Computed values

Compound, Space group, System, Functional, Result
alpha-V2O5, -, under biaxial strain of +0.5% in the (100) plane, GGA-PBE, directionally averaged hole effective mass (harmonic mean) 3.490 m_e; ΔE vs. the undeformed cell 0.200 meV atom⁻¹; average in-plane stress (tensile positive) 0.442 GPa
ordered Mg0.75Zn0.25O, "P4/mmm, No. 123", "ε_[001] = -2.4%, uniaxial", HSE06@PBE, calculated band gap 4.51 eV